1. Al5Mo [R-3c], 0.2 at.% excess Al: PBEsol + transition-state theory with r2SCAN vibrations (remark: the same calculation in r2SCAN missed its lab check on diffusion in compounds; a lower path may exist) diffusion activation energy Q of Mo in the c direction at 300 °C (net atomic transport, not tracer) 4.64 eV, lg D of Mo parallel to c at 100 °C, mass-transport diffusivity rather than tracer diffusivity, D in cm² s⁻¹ -64.8, lg D of Mo parallel to c at 300 °C, mass-transport diffusivity rather than tracer diffusivity, D in cm² s⁻¹ -43.0, lg D of Mo parallel to c at 400 °C, mass-transport diffusivity rather than tracer diffusivity, D in cm² s⁻¹ -36.9